Calculated properties

| crystal | symmetry | system | functional | remark | result |
|---|---|---|---|---|---|
| adlayer of CH on the Al-terminated (110) surface of Al<sub>3</sub>Ti | - | 1.4 nm² surface supercell | optB88-vdW//rev-vdW-DF2 | not checked against measurements; the surface itself rearranges | mean formation energy per adsorbate at 8.6 per nm², against CH<sub>4</sub>(g) and H<sub>2</sub>(g) 1.42 eV |
| the aqueous cleavage of the Si-N bond of Si(NHSiH3)2(NH2)-NHSiH3 (a cluster model of silicon nitride) by H3PO4 | - | 3 further explicit waters, etchant at 1 mol/L, associative path | r2SCAN-D4/SMD//B3LYP-D4 | this method missed its lab check | Gibbs free energy of association of the separated reactants into the reactant complex at 25 °C -17.8 kJ mol⁻¹; Gibbs free energy of the first transition state (Si-O bond formation) relative to the separated reactants at 25 °C 17.2 kJ mol⁻¹; Gibbs free energy of the first intermediate (adduct) relative to the separated reactants at 25 °C -25.7 kJ mol⁻¹; Gibbs free energy of the second transition state (H transfer) relative to the separated reactants at 25 °C -30.2 kJ mol⁻¹; Gibbs free energy change from the separated reactants to the second intermediate, an adduct, at 25 °C -24.0 kJ mol⁻¹; Gibbs free energy of TS3 (Si-N bond cleavage) relative to the separated reactants at 25 °C -9.9 kJ mol⁻¹ |
| aqueous cleavage of the Si-O bond of SiF3-OH by OH⁻ | - | 1 M etchant, 3 more waters treated explicitly, associative channel | PBE0-D3(BJ)/SMD//B3LYP-D4 | this method missed its lab check | Gibbs energy of the third reaction intermediate (adduct) minus the summed Gibbs energies of the individual reactants at 25 °C -29.5 kJ mol⁻¹; relative Gibbs energy of TS4 (Si-O bond breaking, 25 °C, separated reactants set to zero) -28.2 kJ mol⁻¹; G<sub>rel</sub> of the product complex (25 °C, reference: infinitely separated reactants) -69.5 kJ mol⁻¹ |
| cubic nickel diphosphide | Pa-3 | - | optB88-vdW//rev-vdW-DF2 | not checked against measurements | E<sub>form</sub> (from solid Ni and black phosphorus) -0.4 eV per atom |